- La2PdZnAs2O2 in P-4m2, -0.8% [100] uniaxial strain: r2SCAN (remark: without LO-TO splitting) highest zone-center phonon 425 cm-1
- TaGe in Fm-3m: LDA (remark: without LO-TO splitting) highest zone-center phonon 249 cm-1
- V4GaGe in P4/mmm, (001) in-plane biaxial strain of -1%: SevenNet-l3i5 (machine-learned potential) (remark: without LO-TO splitting) highest zone-center phonon 292 cm-1
- BaCu2GeS3Se in P1, (100) in-plane biaxial strain of +1%: PBEsol (remark: without LO-TO splitting) highest zone-center phonon 378 cm-1
- Ca2Pd3Si in R-3m: PET-OMat-S (machine-learned potential) (remark: without LO-TO splitting) highest zone-center phonon 262 cm-1
- Sn5SSe2Te2 in R3m: r2SCAN (remark: without LO-TO splitting) highest zone-center phonon 197 cm-1
- LaAgOSe in P4/nmm, -2% [001] uniaxial strain: r2SCAN (remark: without LO-TO splitting) highest zone-center phonon 433 cm-1
- Na2LiMoF6 in Fm-3m: LDA (remark: without LO-TO splitting) highest zone-center phonon 619 cm-1